Calculated properties

NiTaP<sub>2</sub> in #62
functional: DFT-PBE
formation energy: -0.72 eV per atom

CdSiN<sub>2</sub> in #122
functional: DFT-r2SCAN
formation energy: -0.73 eV per atom

AgY2MnO6 in P2_1/c, #14
functional: DFT-PBE
formation energy: -2.27 eV per atom

KH<sub>4</sub>F<sub>5</sub> in #89
functional: r2SCAN+rVV10
formation energy: -2.00 eV per atom

Pt<sub>2</sub>TcSc<sub>3</sub>Sb<sub>3</sub> in #44
functional: r2SCAN+rVV10
formation energy: -0.92 eV per atom

Al<sub>8</sub>Ba<sub>3</sub> in #71
functional: DFT-r2SCAN
formation energy: -0.25 eV per atom

Os<sub>2</sub>NbLu in #225, treated as non-magnetic
functional: DFT-r2SCAN
formation energy: -0.35 eV per atom

Ni<sub>5</sub>BaGe<sub>3</sub> in #63
functional: DFT-r2SCAN
formation energy: -0.40 eV per atom

Tl<sub>2</sub>Cd<sub>3</sub>C<sub>4</sub>N<sub>8</sub> in #12
functional: r2SCAN+rVV10
formation energy: -0.01 eV per atom

Ir<sub>2</sub>Te<sub>3</sub> in #60
functional: r2SCAN+rVV10
formation energy: -0.26 eV per atom

Sb2Se2S in Pnma
functional: r2SCAN+rVV10
formation energy: -0.30 eV per atom

Ba3Zr2S7 in I4/mmm
functional: r2SCAN+rVV10
formation energy: -2.21 eV per atom

Pd<sub>8</sub>Co<sub>2</sub>Si in #123
functional: DFT-r2SCAN
formation energy: -0.17 eV per atom

OsHfGe in #46
functional: DFT-r2SCAN
formation energy: -0.67 eV per atom

Be<sub>4</sub>PtIr<sub>3</sub>La in #107
functional: DFT-r2SCAN
formation energy: -0.67 eV per atom

NdBaLiTe<sub>3</sub> in #63
functional: DFT-PBE
formation energy: -1.50 eV per atom